| Compound | Symmetry | Method | Remark | ΔHf [eV/atom] |
|---|---|---|---|---|
| Ir3PtGa4 intermetallic | P4/mmm | DFT-HSE06 | - | -0.6 |
| SrCaMg4Ga2Sn2 | Amm2 | DFT-PBEsol | - | -0.4 |
| Ca2CuN2 | I4/mmm | PET-MAD-S 1.6 (machine-learned potential) | - | -0.7 |
| ordered Hf1.5Ti0.5Sn | Fmm2 | DFT-r2SCAN | - | -0.3 |
| Mg4SSe2Te | P-4m2 | PET-MAD-S 1.6 (machine-learned potential) | - | -1.4 |
| PdAgO2 (palladium silver oxide) | Pmna | DFT (LDA) | - | -0.5 |
| InGaB2N4 | I-42m | PET-OMat-S (machine-learned potential) | - | -0.2 |
| Zr3S4Se2 | C2/m | r2SCAN+D3(BJ) | - | -1.8 |
| BaMgGaSn2 | I-4m2 | PET-MAD-S 1.6 (machine-learned potential) | - | -0.5 |
| BaAgGa3 intermetallic | I4mm | BLYP | - | -0.4 |
| SrCaPt2Zn intermetallic | Imm2 | r2SCAN+rVV10 | - | -0.9 |
| Cu2Sc2SO3 | Cm | DFT-HSE06 | doubtful: it includes the strain energy of another functional's geometry | -2.2 |
| KInO2 (potassium indium oxide) | P63/mmc | DFT-PBEsol | - | -1.6 |
| Sc2IrNi3 intermetallic | R-3m | SOGGA11 | - | -0.6 |
| Sr2Ca4Te5Se | C2/m | AM05 | doubtful: it includes the strain energy of another functional's geometry | -1.7 |
| Pb3Se2Te | C2/c | PET-MAD-S 1.6 (machine-learned potential) | - | -0.6 |